First-principles data

| Formula | System | Method | Remark | Nearest Ir neighbour distance from the Zn solute [Å] | Bader charge of the Zn solute [e] | Volume of the Voronoi polyhedron around the Zn solute [Å3] |
|---|---|---|---|---|---|---|
| zinc at the coincidence-lattice interface of iridium (111) with the tantalum-terminated (0001) face of WC-type TaN | most stable site, one solute atom per 1.02 nm², matched at 16:13 surface cells, rotated by 13.9°, TaN strained by 2.7% and 2.7% | r2SCAN | an idealized interface, with no sites tried inside the TaN | 2.67 | 0.67 | 14.7 |